DFT results

According to DFT (r2SCAN), CaLa3Si8 in P-4m2 has a shear modulus of 44 GPa and a Young's modulus of 110 GPa.
At the r2SCANh level, Li2SnSe3 in Cc shows a calculated band gap of 2.26 eV.
According to DFT (r2SCAN), HgBeS2 in I-42d (temperature: 300, carriers: holes, doping: 19) has a mobility of holes at 300 K by AMSET along the second-best axis of 10 cm²/(V s), a share of polar phonons in the pure crystal's scattering of holes at 300 K of 98 %, a rate at which polar phonons scatter holes in the pure crystal at 300 K of 158.2 per ps, a mobility with 10¹⁹ holes per cm³ at 300 K by AMSET of 20 cm²/(V s), a conductivity with 10¹⁹ holes per cm³ at 300 K by AMSET of 33 S/cm and a peak power factor with holes at 300 K by AMSET along the best axis of 19.6 μW/(cm K²).
At the r2SCAN+rVV10 level, BaAg$_3$Al$_2$ in P6/mmm shows a density of 6.64 g/cm³, an energy above competing phases of 105 meV/atom, a cohesive energy of 3.38 eV/atom and a states at Fermi level of 0.58 per eV per atom.
According to r2SCANh, dolomite-type SrSn(BO$_3$)$_2$ in R$\bar{3}$ has an electronic permittivity of 2.93, a lowest optical vibration at Γ of 122 cm⁻¹ and a highest vibration at Γ, with the longitudinal shift of 1412 cm⁻¹.
At the r2SCAN+rVV10 level, PtGeSe in Pca2$_1$ shows a shear modulus of 79 GPa and a Young's modulus of 200 GPa.
At the the bands' velocities (r2SCAN, with PBEsol's spin-orbit correction) level, PtAu3Ga2 in Cmc21 shows a plasma energy in r2SCAN, with any correction for spin-orbit coupling of 4.71 eV.
According to Boltzmann equation in the hybrid HSE06, with Be's mass set to 112.4, chalcopyrite BeGeP$_2$ (temperature: 300, mass of: Be, mass: 112.4) has a mean lattice thermal conductivity at 300 K by the Boltzmann equation in HSE06, with one element's mass changed of 47.01 W/(m K), a lattice thermal conductivity in its best direction at 300 K by the Boltzmann equation in HSE06, with one element's mass changed of 47.23 W/(m K), a lattice thermal conductivity in its worst direction at 300 K by the Boltzmann equation in HSE06, with one element's mass changed of 46.56 W/(m K), a ratio of the best direction's lattice thermal conductivity to the worst's at 300 K by the Boltzmann equation in HSE06, with one element's mass changed of 1.01, a mean lattice thermal conductivity with one isotope of each element at 300 K by the Boltzmann equation in HSE06, with one element's mass changed of 48.89 W/(m K) and a mean width of the phonons, as a share of their frequency, at 300 K by the Boltzmann equation in HSE06, with one element's mass changed of 0.30 %.
At the DFT (r2SCAN) level, As2Au2TbTl in No. 164 shows a volume of 23.9 Å³ per atom.
At the r2SCAN+rVV10 level, Hf$_3$C$_2$O in C2/m shows a bulk modulus of 239 GPa.
According to DFT (r2SCAN), AgBSe2 in I-42d has a density of 6.01 g/cm³, an energy above competing phases of 54 meV/atom and a cohesive energy of 3.66 eV/atom.
At the DFT (r2SCAN) level, TmBO3 in Ama2 (remark: 4f levels left out) shows a calculated band gap of 5.16 eV.
At the DFT (r2SCAN) level, Th$_3$OsPt$_2$ in Pnma shows a shear modulus of 37 GPa and a Young's modulus of 100 GPa.
At the r2SCAN+U level, Gd$_2$TiO$_5$ in Pnma shows a bulk modulus of 142 GPa.
According to ensemble Monte Carlo (on r2SCAN's valleys corrected by HSE06), Mg$_2$CdTe$_3$ in Cc has a mean velocity of electrons over their first 50 nm at 100 kV/cm of 2.57 10⁷ cm/s and a drift velocity of electrons at 100 kV/cm of 0.74 10⁷ cm/s.
According to r2SCAN+rVV10, the (11$\bar{2}$0) surface plane of CaMgZnP$_2$ in P3m1 has a surface energy of 1.07 J/m².
At the DFT (r2SCAN) level, the (011) surface of Na2SrCl4 in Cmcm shows an ionization energy of 7.34 eV.
At the DFT (r2SCAN) level, the (331) surface plane of luzonite-type InGa$_3$N$_4$ (remark: may be polar) shows a surface energy of 2.15 J/m².
According to DFT (r2SCAN), HfMnAs in Pnma has a bulk modulus of 134 GPa.
At the r2SCAN+rVV10 level, Ti$_3$Sn$_2$O$_{10}$ in Cmm2 shows an electrons' distance to the next band at their edge of 0.48 eV, a holes' least distance to the next band, among the states near their edge of 0.03 eV, a hole mass in the lightest direction of 1.60 mₑ, a hole mass in the heaviest direction of 3.33 mₑ, a distance from the holes' edge to the other spin's of 0.00 eV and a holes' distance to the next band at their edge of 0.23 eV.
According to hybrid DFT (HSE06), BaLu$_2$O$_4$ in Cmcm has a lattice thermal conductivity along a at 300 K by the Boltzmann equation in HSE06 of 9.27 W/(m K), a lattice thermal conductivity along b at 300 K by the Boltzmann equation in HSE06 of 5.96 W/(m K), a lattice thermal conductivity along c at 300 K by the Boltzmann equation in HSE06 of 5.62 W/(m K), a free path beyond which half of the heat is carried at 300 K by the Boltzmann equation in HSE06 of 24.8 nm, a mean lattice thermal conductivity with one isotope of each element at 300 K by the Boltzmann equation in HSE06 of 6.96 W/(m K) and a share of the heat-carrying phonons' scattering that is by four-phonon collisions at 300 K by the Boltzmann equation in HSE06 of 7.0 %.
At the r2SCAN+rVV10, harmonic level, sulvanite Cu3NbTe4 in P-43m shows a lowest phonon among the waves that double the cell (negative if imaginary) by r2SCAN of 38 cm⁻¹, a highest phonon at Γ without the LO shift by r2SCAN of 264 cm⁻¹, a lowest optical phonon at Γ (negative if imaginary) by r2SCAN of 65 cm⁻¹, a mean phonon frequency by r2SCAN of 139 cm⁻¹, a zero-point energy by r2SCAN of 25.8 meV per atom and a ratio of the lowest phonon gap's upper edge to its lower (1 if there is no gap) by r2SCAN of 1.06.
At the r2SCAN+rVV10 level, ErO4Rb5 in No. 59 shows a density of 4.48 g/cm³ and an energy above competing phases of 23 meV/atom.
According to DFT (r2SCAN), Ti$_3$Mo$_2$Si$_3$ in Amm2 (nonmagnetic calculation) has a formation energy of -0.62 eV per atom.